{"formula": "trigonal NbLiO3", "xc": "r²SCAN0", "theoretical band gap [eV]": 6.2, "experiment": "band gap = 4.0 eV (approximate)"}
{"formula": "Cr3B4", "sg": "Immm", "xc": "r2SCAN", "spin moment of Cr [μB]": 1.49}
{"formula": "andradite garnet Fe2Ca3Si3O12", "xc": "vdW-DF3-opt2", "remark": "in its own antiferromagnetic order", "net moment [μB/atom]": 0.0}
{"formula": "hexagonal GaPtMn", "sg": "P63/mmc, No. 194", "xc": "r2SCAN", "cohesive energy [eV per atom]": 4.56}